r²SCAN run on K2AmTe3O12 in R-3m finished: electron effective mass = 5.70 electron masses
r²SCAN run on InNb(PO4)2 in C2/m finished: volume = 15.7 Å³ per atom
r²SCAN run on HfCoNiGa in F-43m finished: electrons per atom (filled shells, Ga 4s) = 1.1, band centre from the Fermi level (filled shells, Ga 4s) = -7.72 eV, electrons per atom (filled shells, Ga 4p) = 2.7, band centre from the Fermi level (filled shells, Ga 4p) = -3.62 eV
r2SCAN+rVV10 run on Cs3Tl2MgBr9 in P-3m1 finished: mean Bader charge (Cs) = 0.87 e, mean Bader charge (Tl) = 0.91 e, mean Bader charge (Mg) = 1.71 e, mean Bader charge (Br) = -0.68 e
r²SCAN run on BaPdSn2Ge in I4mm finished: unscreened plasma energy of free electrons = 4.26 eV, least unscreened plasma energy over polarisations = 3.60 eV, lowest plasmon = 12.08 eV, sunlight absorbed by an opaque piece = 41 %, daylight through a 10 nm film = 19 %, width of hyperbolic range = 0.00 eV
r²SCAN run on SrMg9Pd3 in C2/m finished: absorption of a small sphere in water (400 to 700 nm) = 29 μm²/μm³, absorption of a small sphere in water (700 to 1350 nm) = 2.4 μm²/μm³
r²SCAN run on Ti2VSe4 in Cm finished: shear modulus = 43.0 GPa, Young's modulus = 106 GPa, Poisson ratio = 0.23, density = 5.46 g/cm³, hydrostatic bulk modulus = 66.3 GPa, universal anisotropy index = 0.26
r2SCAN+rVV10 run on Ca3AlSb3 in Pnma finished: hole mass (along c) = 0.36 m_e, hole mass (along b) = 0.40 m_e, hole mass (along a) = 0.66 m_e
r2SCAN+rVV10 run on CsNa2Pu2Br7 in I4/mmm finished: volume = 34.2 Å³ per atom
r²SCAN run on Cs2CaCu3F12 in R-3m finished: states at the Fermi level per eV per atom of its element (Ca 3d) = 0.002, states at the Fermi level per eV per atom of its element (Cu 3d) = 0.83, states at the Fermi level per eV per atom of its element (F 2p) = 0.11
r²SCAN run on NdAgP4O12 in P21/c finished: formation energy = -2.45 eV per atom
HSE run on Mn4(C2O4)(PO4)2·2H2O in P21/c finished: computed least direct gap = 3.72 eV